At the DFT (PBEsol) level, an isolated Bi solute atom in Zr₂CN in R3̄m, No. 166 shows a ΔH_sol(Bi on Zr site) of 4.78 eV, a ΔH_sol(Bi on Zr site) at saturation of 4.78 eV and a volume change per Bi atom substituting for Zr of 8.1 Å³.